Calculated properties

AgCu4Al2, (100) film, about 8 Å thick (on the ordered crystal's own axes); DFT-PBEsol; theoretical energy band gap: 0.00 eV